DFT results

Task: estimate the B2GP-PLYP-D3(BJ)//ωB97X-D3(BJ) result for gas-phase TiF$_{2}$(NH$_{2}$) fragmenting into TiF(NH$_{2}$) and atomic fluorine (remark: not checked against measurements).
Answer: bond dissociation energy at 0 K 6.48 eV

Task: estimate the PBE0-D3(BJ)//ωB97X-D3(BJ) result for the gas-phase dissociation AlHF2 → AlF2 + H (remark: not checked against measurements).
Answer: bond dissociation energy at 0 K 3.43 eV

Q: What does PBE0-D3(BJ)//ωB97X-D3(BJ) give for the gas-phase dissociation NEtMe2 → NMe2 + C2H5 (parent molecule: ethyldimethylamine) (remark: not checked against measurements)?
A: The bond dissociation energy at 0 K is 3.10 eV.

Q: What does CCSD(T)//ωB97X-D3(BJ) give for gas-phase HONO fragmenting into NO$_{2}$ and atomic hydrogen (parent molecule: nitrous acid) (remark: not checked against measurements)?
A: The bond dissociation energy at 0 K is 3.34 eV.

Q: What does r2SCAN-D4//ωB97X-D3(BJ) give for the gas-phase dissociation GaMe3(NHMe2) → GaMe2(NHMe2) + CH3 (remark: not checked against measurements)?
A: The bond dissociation energy at 0 K is 3.09 eV.

Q: What does ωB97M-V//ωB97X-D3(BJ) give for the gas-phase dissociation C2F5I → CF2ICF2 + F (parent molecule: pentafluoroiodoethane) (remark: not checked against measurements)?
A: The bond dissociation energy at 0 K is 5.26 eV.

Task: estimate the B2GP-PLYP-D3(BJ)//ωB97X-D3(BJ) result for the gas-phase dissociation PdCpF → PdCp + F (remark: not checked against measurements; a ground state's spin is unsure; a structure keeps a stray imaginary mode).
Answer: bond dissociation energy at 0 K 3.71 eV

Q: What does r2SCAN-D4//ωB97X-D3(BJ) give for gas-phase WOF$_{4}$ fragmenting into WF$_{4}$ and atomic oxygen (remark: not checked against measurements)?
A: The bond dissociation energy at 0 K is 7.52 eV.

Q: What does ωB97M-V//ωB97X-D3(BJ) give for the gas-phase dissociation AcOtBu → (CH3)3COC(O)CH2 + H (parent molecule: tert-butyl acetate) (remark: not checked against measurements)?
A: The bond dissociation energy at 0 K is 4.19 eV.

Task: estimate the r2SCAN-D4//ωB97X-D3(BJ) result for gas-phase PbF homolysis to Pb and F (remark: not checked against measurements; an atom's spin-orbit lowering may be too small).
Answer: bond dissociation energy at 0 K 4.18 eV

Task: estimate the CCSD(T)//ωB97X-D3(BJ) result for the gas-phase dissociation GaMe(iPr) → GaMe + iPr (remark: not checked against measurements).
Answer: bond dissociation energy at 0 K 1.04 eV

Task: estimate the ωB97M-V//ωB97X-D3(BJ) result for the gas-phase dissociation Si(OMe)(OEt) → Si(OMe) + OEt (remark: not checked against measurements; a structure keeps a stray imaginary mode).
Answer: bond dissociation energy at 0 K 4.77 eV

Task: estimate the B2GP-PLYP-D3(BJ)//ωB97X-D3(BJ) result for gas-phase CBr$_{2}$I fragmenting into CBr$_{2}$ and atomic iodine (remark: not checked against measurements).
Answer: bond dissociation energy at 0 K 1.82 eV

Task: estimate the PBE0-D3(BJ)//ωB97X-D3(BJ) result for gas-phase AsOCl$_{2}$ fragmenting into AsCl$_{2}$ and atomic oxygen (remark: not checked against measurements).
Answer: bond dissociation energy at 0 K 3.24 eV

Task: estimate the PBE0-D3(BJ)//ωB97X-D3(BJ) result for the gas-phase dissociation BH3(PH3) → BH2(PH3) + H (remark: not checked against measurements).
Answer: bond dissociation energy at 0 K 3.75 eV

Task: estimate the CCSD(T)//ωB97X-D3(BJ) result for the gas-phase dissociation AlMe2(AsH3) → AlMe2 + AsH3 (remark: not checked against measurements).
Answer: bond dissociation energy at 0 K 0.28 eV

Q: What does PBE0-D3(BJ)//ωB97X-D3(BJ) give for gas-phase NO$_{3}$ fragmenting into NO$_{2}$ and atomic oxygen (parent molecule: the neutral radical of the nitrato ligand) (remark: not checked against measurements)?
A: The bond dissociation energy at 0 K is 2.22 eV.

Q: What does PBE0-D3(BJ)//ωB97X-D3(BJ) give for SeH(SiH$_{3}$)(g) dissociating to SeH(g) and SiH$_{3}$(g) (remark: not checked against measurements)?
A: The bond dissociation energy at 0 K is 3.18 eV.

Task: estimate the PBE0-D3(BJ)//ωB97X-D3(BJ) result for the gas-phase dissociation GaMe(vinyl) → Ga(vinyl) + CH3 (remark: not checked against measurements).
Answer: bond dissociation energy at 0 K 1.43 eV

Q: What does B2GP-PLYP-D3(BJ)//ωB97X-D3(BJ) give for HfO(OH)$_{2}$(g) dissociating to HfO(OH)(g) and OH(g) (remark: not checked against measurements)?
A: The bond dissociation energy at 0 K is 5.13 eV.

Task: estimate the PBE0-D3(BJ)//ωB97X-D3(BJ) result for gas-phase RuH(PF$_{3}$)$_{3}$ fragmenting into Ru(PF$_{3}$)$_{3}$ and atomic hydrogen (remark: not checked against measurements; a ground state's spin is unsure).
Answer: bond dissociation energy at 0 K 2.76 eV

Q: What does CCSD(T)//ωB97X-D3(BJ) give for the gas-phase dissociation BMe2(NHMe) → BMe2 + NHMe (remark: not checked against measurements)?
A: The bond dissociation energy at 0 K is 5.60 eV.

Q: What does CCSD(T)//ωB97X-D3(BJ) give for the gas-phase dissociation Ge(O)Me2 → GeMe2 + O (remark: not checked against measurements; a structure keeps a stray imaginary mode)?
A: The bond dissociation energy at 0 K is 4.86 eV.

Task: estimate the CCSD(T)//ωB97X-D3(BJ) result for TeBr(NH$_{2}$)(g) dissociating to TeBr(g) and NH$_{2}$(g) (remark: not checked against measurements).
Answer: bond dissociation energy at 0 K 2.30 eV